{"compound": "InGaZnO4", "system": "recoiling O atom, layered, Ga/Zn-ordered structure, axes b < a < c, bonded to 1 Ga and 3 In, 182-atom cell at 0 K, kicked about 3° off [001], 56° from pointing at a bonded neighbour, on a line that passes 1.7 Å from the O atom 4.5 Å ahead", "method": "r²SCAN molecular dynamics", "remark": "may be off, as a trajectory didn't conserve energy well", "peak kinetic energy of the most energetic secondary recoil for a primary recoil of 15.7 eV [eV]": 1.1}
{"compound": "ordered In0.5Ga0.5As", "system": "struck Ga lattice atom, ZB with CuAu ordering, 4 As nearest neighbours, 144-atom cell, 0 K, PKA direction [0.33 -1 -0.5], 25° off the nearest-neighbour bond, straight-line miss distance 1.0 Å at the As atom 2.3 Å ahead", "method": "r²SCAN molecular dynamics", "peak kinetic energy of the most energetic secondary recoil for a primary recoil of 17.2 eV [eV]": 7.4, "peak kinetic energy of the most energetic secondary recoil for a primary recoil of 20.6 eV [eV]": 8.6, "peak kinetic energy of the most energetic secondary recoil for a primary recoil of 22.6 eV [eV]": 9.3, "peak kinetic energy of the most energetic secondary recoil for a primary recoil of 24.8 eV [eV]": 10.1}
{"compound": "BN", "space_group": "F-43m", "system": "recoiling B atom, bonded to 4 N, 184-atom cell at 0 K, kicked about 3° off [100], 53° from pointing at a bonded neighbour, on a line that passes 0.2 Å from the B atom 3.6 Å ahead", "method": "r²SCAN molecular dynamics", "peak kinetic energy of the most energetic secondary recoil for a primary recoil of 32.6 eV [eV]": 6.8, "peak kinetic energy of the most energetic secondary recoil for a primary recoil of 35.7 eV [eV]": 9.4}